Within DFT-r2SCAN, Li₇CrN₄ in P4₂/nmc is found to have a Neel temperature of 11 K, a TMF of 16 K, an asymptotic Curie temperature of -24 K, a spin wave (SW) bandwidth WSW of 10 meV and a maximum magnon velocity of 4.0 km/s.